[HSE06] double perovskite NbScBa2O6 (remark: doubtful: it includes the strain energy of another functional's geometry): formation energy = -3.30 eV/atom
[PET-OMat-S (machine-learned potential)] CdAlInS2Te2 in C2: formation energy = -0.60 eV/atom
[mBEEF] CoFe in R-3m (remark: doubtful: it includes the strain energy of another functional's geometry): formation energy = -0.03 eV/atom
[PET-OMat-S (machine-learned potential)] Al3S4 in C2/m: formation energy = -0.91 eV/atom
[PET-OMat-S (machine-learned potential)] Mn8V in I4/mmm: formation energy = 0.00 eV/atom
[WC] BaLaAgS3 in Cmcm (remark: doubtful: it includes the strain energy of another functional's geometry): formation energy = -1.72 eV/atom
[PBEsol] Pb4CdZn3As6Sb2 in P1: formation energy = 0.06 eV/atom
[MS1] RuIrO4 in Pmn21: formation energy = -0.92 eV/atom
[r²SCAN] TaBa5Sb3O15 in P3m1: formation energy = -2.59 eV/atom
[SevenNet-0 (machine-learned potential)] Co4Zr6Si3Ge3 in Amm2: formation energy = -0.82 eV/atom
[r²SCAN] NiRu2Ti in P4/mmm: formation energy = -0.31 eV/atom
[PBEsol] WTa2VC3 in R3m: formation energy = -0.46 eV/atom
[r²SCAN] PbCs2F2Br4 in I4/mmm: formation energy = -1.80 eV/atom
[r²SCAN] Fe4CoSn2 in R-3m (remark: doubtful: it includes the strain energy of another functional's geometry): formation energy = 0.11 eV/atom
[PET-OMAD-S (machine-learned potential)] CaC2N2S2 in C2/c: formation energy = -0.43 eV/atom
[PET-MAD-S 1.6 (machine-learned potential)] SnGe3Si10 in R3m: formation energy = 0.05 eV/atom
[MS1] HgZrSc4 in P4/mmm (remark: doubtful: it includes the strain energy of another functional's geometry): formation energy = -0.18 eV/atom
[HSE06] MgZrPd2 in P63/mmc: formation energy = -0.77 eV/atom
[TM] Bi2Na6SC4O16 in Fd-3 (remark: doubtful: it includes the strain energy of another functional's geometry): formation energy = -1.56 eV/atom
[PBEsol] rock-salt scandium nitride in Fm-3m: formation energy = -2.12 eV/atom; vs measured: formation enthalpy = -75 kcal/mol, or -1.63 eV/atom (298 K)
[r2SCAN+rVV10] Au3TeO3F3 in R3: formation energy = -0.65 eV/atom
[LDA] Sc2CF2 in R-3m (remark: doubtful: it includes the strain energy of another functional's geometry): formation energy = -2.70 eV/atom
[r2SCAN+rVV10] Al2Cu2AgPt3 in Pmmm: formation energy = -0.56 eV/atom
[r2SCAN+rVV10] SnGe3Se2Te2 in R3m: formation energy = -0.16 eV/atom
[mBEEF] Sn3Pb3S4Se2 in C2/m (remark: doubtful: it includes the strain energy of another functional's geometry): formation energy = -0.41 eV/atom
[r²SCAN] Hf2SeS in P-3m1: formation energy = -1.37 eV/atom
[r²SCAN] Sn4HgSe5 in R-3m: formation energy = -0.35 eV/atom
[MACE-MPA-0 (machine-learned potential)] CrCuNi2 in F222: formation energy = 0.10 eV/atom
[PBEsol] FeRhMnHf in F-43m: formation energy = -0.29 eV/atom
[r²SCAN] In4GeO4 in Cmc21: formation energy = -1.21 eV/atom
[RPA@r2SCAN] C15 NbCo2 in Fd-3m: formation energy = -0.09 eV/atom; vs measured: formation enthalpy = -13.7 kcal/mol (298 K)
[PBEsol] MnRh7 in Fm-3m: formation energy = -0.06 eV/atom